Computed values

- trigonal Mg5VO6 (space group P-3m1): DFT (r2SCAN) elastic shear modulus 130 GPa, modulus of elasticity in tension 312 GPa
- monoclinic Cs2Se2O7 (space group C2/c), (100) face: DFT (r2SCAN) E_surf 0.1 J/m2
- MgZn2CoTe4 (space group I-42m): DFT (r2SCAN) maximum magnetic moment on an individual atom 2.35 μB, μ0M 0.00 T, min(E_non-FM) − EFM -18 meV per magnetic atom
- orthorhombic Ba3FeWN5 (space group Pmma): DFT (r2SCAN) maximum magnetic moment on an individual atom 1.96 μB, μ0M 0.00 T, min(E_non-FM) − EFM -61 meV per magnetic atom